First-principles data

4H-SiC, defect pair of C on the Si site and C on the Si site, 4H polytype, charge +2, on the Si site with 4 C at 1.88 to 1.89 Å by r2SCAN (remark: such values missed their lab check) -> C 1s binding energy shift relative to defect-free bulk in the initial-state approximation (single atom 2.9 Å from the defect centre) 1.95 eV, C 1s binding energy shift relative to defect-free bulk in the initial-state approximation (single atom 3.4 Å from the defect centre) 2.40 eV